DFT results

Compound & Symmetry & System & Functional & Remark & Result \\
\hline
CoAsO4 & C2/m, #12 & +2.4% biaxial strain in the (100) plane, other dimensions held & r2SCAN+D3(BJ) & - & E(ε) − E(0) 19.37 meV/atom; avg. in-plane stress (+ = tension) 11.96 GPa \\
magnesium orthostannate (Mg2SnO4) & Imma, #74 & - & HSE06 & - & calculated Eg 3.35 eV \\
Rb2NaNbSe4 & I-42m, #121 & - & HSE06 & - & formation energy from the elements -1.18 eV atom⁻¹ \\
LuCuCd & P6_3/mmc, #194 & - & r²SCAN & without LO-TO splitting & highest Γ-point phonon frequency 184 1/cm \\
W5Ru3 & Pm, #6 & - & r²SCAN & - & cell volume per atom 15.2 Å³ per atom \\
Mg2Cd3Se2S3 & Cm & - & PET-OMat-S (machine-learned potential) & - & formation energy from the elements -0.92 eV atom⁻¹ \\
Hg4S3Se & Pmm2, #25 & - & mBEEF & - & calculated Eg 0.00 eV \\
Li2RaPbSe4 & I-42m & - & PET-MAD-S 1.6 (machine-learned potential) & - & elastic constant C44 14.14 GPa; isotropic Poisson ratio (VRH) 0.291; polycrystalline P-wave velocity 2.952 km/s; transverse sound velocity vt of the polycrystalline aggregate 1.601 km/s; Debye temperature (elastic) 171.9 K \\
Au3NbS3Te & R3m, #160 & - & MS1 & - & CBM effective mass 0.26 m_0 \\
MgPdO3 & R-3, #148 & - & PBEsol & - & CBM effective mass 1.99 m_0 \\
CuInI4 & I-4, #82 & - & WC & doubtful: it includes the strain energy of another functional's geometry & formation energy from the elements -0.57 eV atom⁻¹ \\
SrZn2F6 & P-31m & +2% uniaxial strain along [1-100] & HSE06+BSE & - & binding energy of the first direct exciton 1.747 eV; EX (lowest bright state) 5.925 eV; refractive index n at 589 nm with electron-hole interaction 1.523 \\